{"compound": "Mg2HfGeSe6", "space_group": "R3", "method": "PET-OMAD-S (machine-learned potential)", "stiffness matrix element C44 [GPa]": 21.09, "Poisson's ratio (Hill)": 0.334, "speed of sound (longitudinal, polycrystalline) [km s⁻¹]": 4.035, "transverse wave speed c_T in a polycrystalline solid [km s⁻¹]": 2.017, "elastic-constant Debye temperature T_D [K]": 236.9}
{"compound": "MgZrRhCu", "space_group": "F-43m", "method": "LDA", "remark": "without LO-TO splitting", "highest optical phonon frequency at Γ [cm⁻¹]": 288}